{"formula": "Cd2InSbO6", "sg": "R3", "case": "+0.75% uniaxial strain along [0001]", "xc": "HSE", "unit cell dimension a [Å]": 5.535, "c-axis length [Å]": 14.27, "mass per unit volume [g cm⁻³]": 7.336, "average nearest-neighbor distance [Å]": 2.053, "minimum distance from Sb to its nearest neighbors [Å]": 1.982, "distance from Sb to its farthest first-shell neighbor [Å]": 2.011, "experiment": "unstrained Cd2InSbO6 (rhombohedral Mg3TeO6 type, R-3): density 7.01 g/cm³ (X-ray density)"}
{"formula": "Pt4Ag3Sn", "sg": "I4/mmm", "case": "+2.4% biaxial strain in the (110) plane", "xc": "SG4", "mean atomic volume [Å^3/atom]": 16}
{"formula": "C2H16Ga9N", "sg": "P21", "xc": "PBEsol+D3(BJ)", "remark": "doubtful", "hole conductivity effective mass (directional harmonic mean) [mₑ]": 1.311}
{"formula": "ordered La2Ni3AuSi0.5Ge3.5", "sg": "I-42m", "case": "+2% biaxial strain in the (001) plane", "xc": "HSE", "remark": "doubtful", "strain-induced change in total energy [meV per atom]": 7.305}
{"formula": "AgCuTa", "sg": "P4/nmm", "xc": "PET-OMat-S (machine-learned potential)", "mean atomic volume [Å^3/atom]": 16}
{"formula": "Si", "sg": "C2/m", "case": "+2.4% biaxial strain in the (010) plane", "xc": "GFN1-xTB (tight binding)", "hole conductivity effective mass (directional harmonic mean) [mₑ]": 0.378, "strain-induced change in total energy [meV per atom]": 11.65, "average in-plane stress (tensile positive) [GPa]": 3.239, "experiment": "unstrained Si (Fd-3m): hole mass 0.49 m_e (300 K)"}
{"formula": "CoPt3Al12", "sg": "P4/mmm", "case": "-2.25% biaxial strain in the (001) plane, other dimensions held", "xc": "MS1", "average DOS within approximately ±0.4 eV of the Fermi level [states/eV per atom]": 0.387, "average in-plane stress (tensile positive) [GPa]": -8.452}
{"formula": "Fe2Te3", "sg": "R-3", "xc": "GGA-PBEsol", "remark": "doubtful: the average over energy may be far from the value at the Fermi level itself, and can even change the other way", "average DOS within approximately ±0.2 eV of the Fermi level [states/eV per atom]": 0.914}